DFT results

r²SCAN+rVV10 run on IrF5 in C2/c finished: G-modulus = 17.9 GPa, elastic modulus = 44.3 GPa, Poisson's ratio ν = 0.24, crystal density = 6.32 g/cm^3, B = 23.8 GPa, A^U = 2.0
r²SCAN+rVV10 run on Ba4Se3 in R-3m finished: G-modulus = 9.8 GPa, elastic modulus = 26.3 GPa, Poisson's ratio ν = 0.34, crystal density = 4.52 g/cm^3, B = 27.6 GPa, A^U = 1.1
r²SCAN run on Re2Al in I4/mmm finished: G-modulus = 154 GPa, elastic modulus = 390 GPa, Poisson's ratio ν = 0.26, crystal density = 15.6 g/cm^3, B = 274 GPa, A^U = 0.74
r²SCAN run on Ag2Sc2GeO6 in C2/m finished: G-modulus = 33.2 GPa, elastic modulus = 89.9 GPa, Poisson's ratio ν = 0.35, crystal density = 5.11 g/cm^3, B = 90.9 GPa, A^U = 18
r²SCAN run on Ta2IrAl3 in P63/mmc finished: G-modulus = 119 GPa, elastic modulus = 299 GPa, Poisson's ratio ν = 0.25, crystal density = 11.5 g/cm^3, B = 201 GPa, A^U = 0.02
r²SCAN run on La5GeSi2 in I4/mcm finished: G-modulus = 28.3 GPa, elastic modulus = 72.2 GPa, Poisson's ratio ν = 0.27, crystal density = 5.99 g/cm^3, B = 51.4 GPa, A^U = 0.28
r²SCAN run on Sc4MoSi3 in I4/mcm finished: G-modulus = 55.9 GPa, elastic modulus = 145 GPa, Poisson's ratio ν = 0.29, crystal density = 4.20 g/cm^3, B = 116 GPa, A^U = 0.95
r²SCAN run on SrCuAs in P-6m2 finished: G-modulus = 42.9 GPa, elastic modulus = 105 GPa, Poisson's ratio ν = 0.23, crystal density = 5.58 g/cm^3, B = 62.9 GPa, A^U = 0.34